First-principles data

Crystal & Space group & Method & Result \\
\hline
orthorhombic O$_5$TiY$_2$ & - & r²SCAN+rVV10 & magnetic moment 0.0 Bohr magnetons per atom \\
Sr2ZrSe4 & P21/c & r2SCAN & calculated VBM–CBM gap 1.6 eV \\